Crystal & Symmetry & Case & Theory & Remark & Result \\
\hline
LiNbO3-type lithium tantalate & - & +0.75% uniaxial strain along [11-20] & GGA-PBE & - & total energy per atom referenced to zero strain 0.342 meV per atom; applied uniaxial stress (σ > 0 for tension) 1.427 GPa \\
Cd1 Hg1 Se1 Te1 & Pmm2 & -1.5% biaxial strain in the (010) plane & r²SCAN & - & total energy per atom referenced to zero strain 3.303 meV per atom; mean biaxial stress (tension positive) -1.024 GPa \\
Cd1 O6 Sn2 Zn1 & R3 & -2.4% biaxial strain in the (0001) plane & PET-OMAD-S (machine-learned potential) & - & total energy per atom referenced to zero strain 14.01 meV per atom; mean biaxial stress (tension positive) -7.690 GPa \\
Sn4S3Se5 & Cm & -1% biaxial strain in the (100) plane & DFT-LDA & - & total energy per atom referenced to zero strain 1.970 meV per atom; mean biaxial stress (tension positive) -1.357 GPa \\
Ga2 In2 Se1 Te3 & Fmm2 & +2.4% biaxial strain in the (001) plane, other dimensions held & GGA-PBE & - & total energy per atom referenced to zero strain 5.642 meV per atom; mean biaxial stress (tension positive) 1.236 GPa \\
C2 Ge1 Zn1 Zr4 & P-6m2 & +2.4% uniaxial strain along [11-20] & SevenNet-0 (machine-learned potential) & - & total energy per atom referenced to zero strain 3.489 meV per atom; applied uniaxial stress (σ > 0 for tension) 2.759 GPa \\
Ge3 Si1 & P-6m2 & -2% uniaxial strain along [0001] & DFT-LDA & - & total energy per atom referenced to zero strain 4.735 meV per atom; applied uniaxial stress (σ > 0 for tension) -3.457 GPa \\
RuCuAl & F-43m & +3% biaxial strain in the (111) plane, other dimensions held & RPBE & - & total energy per atom referenced to zero strain 19.72 meV per atom \\
bismuth ruthenate & Fd-3m & -1.5% biaxial strain in the (110) plane, other dimensions held & r²SCAN & - & total energy per atom referenced to zero strain 8.895 meV per atom; mean biaxial stress (tension positive) -7.398 GPa \\
Ba1 F6 Te1 & Fdd2 & +2% uniaxial strain along [010] & r²SCAN & - & total energy per atom referenced to zero strain 0.891 meV per atom; applied uniaxial stress (σ > 0 for tension) 1.259 GPa \\
Ge1 Se1 Sn1 Te1 & - & 2D slab, +3% uniaxial strain along a shortest lattice vector & rev-vdW-DF2 & - & total energy per atom referenced to zero strain 2.689 meV per atom; uniaxial membrane stress (negative in compression) 1.299 N/m \\
Al6N5P & P3m1 & -2% biaxial strain in the (0001) plane & GGA-PBEsol & doubtful & total energy per atom referenced to zero strain 8.923 meV per atom \\
wurtzite cadmium selenide & - & -1% uniaxial strain along [0001] & PET-OMat-S (machine-learned potential) & - & total energy per atom referenced to zero strain 0.520 meV per atom; applied uniaxial stress (σ > 0 for tension) -0.566 GPa \\
germanium dioxide & I-4m2 & +2% biaxial strain in the (100) plane & DFT-LDA & - & total energy per atom referenced to zero strain 1.760 meV per atom; mean biaxial stress (tension positive) 0.846 GPa \\
Al4ZrC4 & P-3m1 & +2% uniaxial strain along [1-100] & PET-MAD-S 1.6 (machine-learned potential) & - & total energy per atom referenced to zero strain 4.370 meV per atom; applied uniaxial stress (σ > 0 for tension) 5.908 GPa \\
Ge1 La1 O8 Si1 Ta1 & I-4m2 & +0.75% biaxial strain in the (100) plane & GGA-PBEsol & - & total energy per atom referenced to zero strain 1.789 meV per atom; mean biaxial stress (tension positive) 3.280 GPa \\